monoclinic In7P2As4Sb in Cm, Ga_In (site 7 of 7), 1 in every 21 substituted by PET-OMAD-S (machine-learned potential) -> substitution energy -0.1 eV
tetragonal Ta4N5 in I4/m, As_N (4-fold site), 1 in every 20 substituted by r²SCAN -> substitution energy 4.9 eV
Ni in R-3m by BEEF-vdW -> calculated band gap 0.0 eV; vs measured: Ni (Fm-3m): band gap 0 eV (a metal, no gap)
Ca4Cu3Al in Pmm2, neutral Al vacancy, 32-atom cell by GGA-PBEsol -> density of states within about 0.4 eV of the Fermi level 0.662 states/eV per atom
Ca2SiTe2Se2 in Cmmm by r²SCAN -> energy of formation -1.1 eV/atom
tetragonal Al4RhIr3 in I4/mmm, Pb_Al, 1 in every 16 substituted by r²SCAN -> lattice constant a 4.182 Å, lattice constant c 12.57 Å, mean distance from the doped site to its 8 nearest neighbours 2.734 Å, change in volume per atom 2.830 %
trigonal Sn3TaS7Se in P3m1 by rVV10 -> density of states within about 0.4 eV of the Fermi level 0.231 states/eV per atom
monoclinic IrBa3O6 in C2/m, (0 1 0)-oriented surface, d_slab = 9.0 Å by HISS (remark: not the ground state) -> net moment 0.3 μB/atom
trigonal NaKCsP in P-3m1 by PBEsol+D3(BJ) -> calculated band gap 0.4 eV
tetragonal Au4MnHf in P4/mmm, Zr_Hf, 1 in every 4 substituted by BEEF-vdW -> density of states within about 0.4 eV of the Fermi level 0.445 states/eV per atom, spin polarisation near the Fermi level 8.83 %, net spin moment of the cell 15.83 μB, largest spin moment on one atom 4.009 μB
La4YSe5 in I4/m, (001) surface, 9.0 Å film by HSE (remark: doubtful: it includes the strain energy of another functional's geometry) -> surface energy 0.5 J/m2
hexagonal AuV4C3 in P63/mmc by HSE -> elastic constant C33 414.1 GPa, elastic constant C44 78.33 GPa, Poisson's ratio (Hill average) 0.302
Ti3Sb in I4/mcm, (101) surface, 11.6 Å film by HISS -> work function 3.7 eV
TiNiCu4Al2 in Pmmm, neutral Ni-on-Al antisite (next to 2 Al, 8 Cu and 2 Ti), 32-atom cell, from the pure elements by SCAN+rVV10 (remark: doubtful: it includes the strain energy of another functional's geometry) -> defect formation energy 0.2 eV
ZnSnSSe, sheet by r²SCAN (remark: doubtful) -> ionization energy 5.9 eV
orthorhombic Mg2GeO4 in Imma by SevenNet-l3i5 (machine-learned potential) -> energy of formation -2.3 eV/atom
monoclinic Zr3Ca2O8 in C2/m by SevenNet-l3i5 (machine-learned potential) -> shear modulus (Hill average) 44.89 GPa, Young's modulus (Hill average) 118.3 GPa, Poisson's ratio (Hill average) 0.318, longitudinal speed of sound in a polycrystal 6.347 km/s, transverse speed of sound in a polycrystal 3.281 km/s, elastic Debye temperature 445.8 K
tetragonal AuPdZr4 in P4/mmm by rMS-RPBEl -> volume 21 Å³/atom
monoclinic SbSeO in C2 by MACE-MPA-0+D3(BJ) (machine-learned potential) (remark: doubtful: it relaxed to a cell whose proportions differ from the given one's by over 8%) -> shear modulus (Hill average) 15.06 GPa, Young's modulus (Hill average) 38.99 GPa, Poisson's ratio (Hill average) 0.294
hexagonal AgGdMg in P-62m by PBEsol+SOC (remark: not the ground state) -> density of states within about 0.2 eV of the Fermi level 1.325 states/eV per atom, largest spin moment on one atom 6.796 μB, largest orbital moment on one atom, in size 0.127 μB
orthorhombic GaIrY in Pnma, (0 0 1)-oriented surface, d_slab = 11.5 Å by r²SCAN -> surface energy 1.6 J/m2
cubic Fe3As in Pm-3m, (1 1 1)-oriented surface, d_slab = 8.3 Å by HSEsol -> density of states within about 0.2 eV of the Fermi level 0.279 states/eV per atom, spin polarisation near the Fermi level -28.94 %, largest spin moment on one atom 3.065 μB
MgAgInSe3 in Cm by LDA (remark: doubtful: it includes the strain energy of another functional's geometry) -> energy of formation -0.6 eV/atom
α-V2O5, P_O (2-fold site), 10% P substitution by PBEsol+U (remark: doubtful: the moment doesn't fit the electron count, so bands are partly filled on this k-mesh) -> calculated gap between filled and empty levels 0.000 eV